AlPdRuSc (No. 216) by r²SCAN → occupation n_3d per Sc atom 1.8, occupied Sc 3d band centre relative to EF -2.82 eV, occupation n_4d per Ru atom 7.6, occupied Ru 4d band centre relative to EF -2.21 eV, occupation n_4d per Pd atom 9.2, occupied Pd 4d band centre relative to EF -4.26 eV
B4Ru5Y2 (No. 69) by r²SCAN → occupation n_4d per Y atom 1.8, occupied Y 4d band centre relative to EF -2.49 eV, occupation n_4d per Ru atom 7.3, occupied Ru 4d band centre relative to EF -2.66 eV, occupation n_2p per B atom 2.3, occupied B 2p band centre relative to EF -3.66 eV
Ba4BrPSe2 (No. 10) by r²SCAN+rVV10 → occupation n_5p per Ba atom 6.0, mean energy of the filled barium 5p states measured from the valence band edge -13.28 eV, occupation n_3p per P atom 5.0, mean energy of the filled phosphorus 3p states measured from the valence band edge -0.53 eV, occupation n_4p per Se atom 5.5, mean energy of the filled selenium 4p states measured from the valence band edge -2.31 eV
B2LiNdO6Rb2 (No. 57) by r²SCAN → occupation n_2p per O atom 5.0, mean energy of the filled oxygen 2p states measured from the valence band edge -2.07 eV
LiNd2IrO6 (P21/c) by r²SCAN → occupation n_5d per Nd atom 1.2, mean energy of the filled neodymium 5d states measured from the valence band edge -3.94 eV, occupation n_5d per Ir atom 6.3, mean energy of the filled iridium 5d states measured from the valence band edge -4.55 eV, occupation n_2p per O atom 4.9, mean energy of the filled oxygen 2p states measured from the valence band edge -3.45 eV
Cu2La2Zn15 (No. 166) by r²SCAN → occupation n_3d per Zn atom 10, occupied Zn 3d band centre relative to EF -7.57 eV
Ag4CuMg5 (No. 123) by r²SCAN → occupation n_3d per Cu atom 9.9, occupied Cu 3d band centre relative to EF -3.06 eV, occupation n_4d per Ag atom 9.9, occupied Ag 4d band centre relative to EF -5.41 eV
Ga3Ge2Mn5 (No. 63) by r²SCAN → occupation n_3d per Mn atom 5.7, occupied Mn 3d band centre relative to EF -2.83 eV, occupation n_4s per Ga atom 1.2, occupied Ga 4s band centre relative to EF -6.74 eV, occupation n_4p per Ga atom 2.3, occupied Ga 4p band centre relative to EF -3.64 eV
Zr4Co4Ge7 (I4/mmm) by r²SCAN → occupation n_4p per Ge atom 2.9, occupied Ge 4p band centre relative to EF -3.78 eV
MnCo4Ge6 (I-42m) by r²SCAN → occupation n_4p per Ge atom 2.8, occupied Ge 4p band centre relative to EF -4.22 eV
PbTeO3 (P41) by r²SCAN → occupation n_5p per Te atom 2.0, mean energy of the filled tellurium 5p states measured from the valence band edge -3.94 eV, occupation n_2p per O atom 5.0, mean energy of the filled oxygen 2p states measured from the valence band edge -2.40 eV
PRuSb (No. 14) by r²SCAN → occupation n_4d per Ru atom 7.5, occupied Ru 4d band centre relative to EF -2.52 eV, occupation n_5s per Sb atom 1.7, occupied Sb 5s band centre relative to EF -8.97 eV, occupation n_5p per Sb atom 3.1, occupied Sb 5p band centre relative to EF -3.02 eV
Zr6FeRu5 (Immm) by r²SCAN → occupation n_4d per Zr atom 2.9, occupied Zr 4d band centre relative to EF -2.76 eV, occupation n_3d per Fe atom 6.9, occupied Fe 3d band centre relative to EF -1.65 eV, occupation n_4d per Ru atom 7.4, occupied Ru 4d band centre relative to EF -2.74 eV
C2FeLa2 (No. 12) by r²SCAN → occupation n_5d per La atom 2.1, occupation n_4f per La atom 0.2, occupied La 4f band centre relative to EF -1.86 eV, occupation n_3d per Fe atom 6.6, occupied Fe 3d band centre relative to EF -2.59 eV, occupation n_2p per C atom 3.2
Ga2LaMg6 (No. 123) by r²SCAN → occupation n_4p per Ga atom 3.0, occupied Ga 4p band centre relative to EF -2.09 eV
Ba4Bi3O12Sr (No. 12) by r²SCAN → occupation n_5p per Ba atom 5.9, occupied Ba 5p band centre relative to EF -11.75 eV, occupation n_6s per Bi atom 1.1, occupied Bi 6s band centre relative to EF -9.41 eV, occupation n_6p per Bi atom 1.2, occupied Bi 6p band centre relative to EF -4.66 eV
Cu3NiSc2 (No. 166) by r²SCAN → occupation n_3d per Sc atom 1.9, occupied Sc 3d band centre relative to EF -2.17 eV, occupation n_3d per Ni atom 8.9, occupied Ni 3d band centre relative to EF -2.05 eV, occupation n_3d per Cu atom 9.7, occupied Cu 3d band centre relative to EF -3.48 eV
IrNi4W (No. 216) by r²SCAN → occupation n_5d per W atom 5.0, occupied W 5d band centre relative to EF -3.46 eV, occupation n_3d per Ni atom 8.8, occupied Ni 3d band centre relative to EF -2.44 eV, occupation n_5d per Ir atom 8.0, occupied Ir 5d band centre relative to EF -3.47 eV
BaMg2Zn (R3m) by r²SCAN → occupation n_5p per Ba atom 6.0, occupied Ba 5p band centre relative to EF -14.32 eV, occupation n_3d per Zn atom 10, occupied Zn 3d band centre relative to EF -7.26 eV
Br5CsNa4 (No. 12) by r²SCAN+rVV10 → occupation n_5p per Cs atom 6.0, mean energy of the filled cesium 5p states measured from the valence band edge -6.49 eV, occupation n_4p per Br atom 5.8, mean energy of the filled bromine 4p states measured from the valence band edge -0.78 eV
Sb2Ta5V (No. 115) by r²SCAN → occupation n_5d per Ta atom 4.2, occupied Ta 5d band centre relative to EF -2.17 eV, occupation n_3d per V atom 4.0, occupied V 3d band centre relative to EF -1.35 eV, occupation n_5s per Sb atom 1.4, occupied Sb 5s band centre relative to EF -11.09 eV
LiPaNi4 (F-43m) by r²SCAN → occupation n_6d per Pa atom 3.8, occupied Pa 6d band centre relative to EF -3.05 eV, occupation n_5f per Pa atom 1.7, occupied Pa 5f band centre relative to EF -1.73 eV, occupation n_3d per Ni atom 8.8, occupied Ni 3d band centre relative to EF -2.19 eV
Br6GaRbTh (No. 163) by r²SCAN+rVV10 → occupation n_5f per Th atom 0.6, mean energy of the filled thorium 5f states measured from the valence band edge -1.64 eV, occupation n_4p per Br atom 5.3, mean energy of the filled bromine 4p states measured from the valence band edge -1.96 eV
CdCl6Cs2Zn (No. 225) by r²SCAN+rVV10 → occupation n_5p per Cs atom 6.0, mean energy of the filled cesium 5p states measured from the valence band edge -5.70 eV, occupation n_4d per Cd atom 10, mean energy of the filled cadmium 4d states measured from the valence band edge -6.82 eV, occupation n_3d per Zn atom 10, mean energy of the filled zinc 3d states measured from the valence band edge -5.09 eV
Al12Ca2Pd (No. 125) by r²SCAN → occupation n_4d per Pd atom 9.3, occupied Pd 4d band centre relative to EF -4.53 eV, occupation n_3p per Al atom 2.3, occupied Al 3p band centre relative to EF -3.19 eV
O6RbSbTe (No. 149) by r²SCAN → occupation n_4p per Rb atom 6.0, mean energy of the filled rubidium 4p states measured from the valence band edge -7.31 eV, occupation n_5s per Sb atom 0.7, mean energy of the filled antimony 5s states measured from the valence band edge -7.41 eV, occupation n_5p per Sb atom 1.1, mean energy of the filled antimony 5p states measured from the valence band edge -3.90 eV
Ag2CdCl6Cu (No. 1) by r²SCAN+U → occupation n_4d per Ag atom 9.9, mean energy of the filled silver 4d states measured from the valence band edge -1.58 eV, occupation n_3d per Cu atom 9.4, mean energy of the filled copper 3d states measured from the valence band edge -3.81 eV, occupation n_4d per Cd atom 10, mean energy of the filled cadmium 4d states measured from the valence band edge -7.65 eV
GdNaO2 (No. 141) by r²SCAN → occupation n_5d per Gd atom 1.3, mean energy of the filled gadolinium 5d states measured from the valence band edge -1.93 eV, occupation n_4f per Gd atom 7.1, mean energy of the filled gadolinium 4f states measured from the valence band edge -1.97 eV, occupation n_2p per O atom 5.0, mean energy of the filled oxygen 2p states measured from the valence band edge -1.39 eV
O8ReScW (No. 156) by r²SCAN+rVV10 → occupation n_3d per Sc atom 1.1, mean energy of the filled scandium 3d states measured from the valence band edge -2.94 eV, occupation n_5d per W atom 3.1, mean energy of the filled tungsten 5d states measured from the valence band edge -3.28 eV, occupation n_5d per Re atom 3.8, mean energy of the filled rhenium 5d states measured from the valence band edge -4.93 eV
SrPd4Sn2 (P42/mnm) by r²SCAN → occupation n_4d per Pd atom 9.4, occupied Pd 4d band centre relative to EF -2.97 eV, occupation n_5s per Sn atom 1.5, occupied Sn 5s band centre relative to EF -7.84 eV, occupation n_5p per Sn atom 2.8, occupied Sn 5p band centre relative to EF -3.14 eV
C3GaTi6 (No. 11) by r²SCAN → occupation n_3d per Ti atom 2.8, occupied Ti 3d band centre relative to EF -2.09 eV, occupation n_4s per Ga atom 1.3, occupied Ga 4s band centre relative to EF -6.34 eV, occupation n_4p per Ga atom 2.5, occupied Ga 4p band centre relative to EF -2.16 eV
Co3O14P4 (No. 14) by r²SCAN+U → occupation n_3d per Co atom 6.9, mean energy of the filled cobalt 3d states measured from the valence band edge -4.34 eV, occupation n_3p per P atom 1.1, mean energy of the filled phosphorus 3p states measured from the valence band edge -6.16 eV, occupation n_2p per O atom 5.0, mean energy of the filled oxygen 2p states measured from the valence band edge -3.80 eV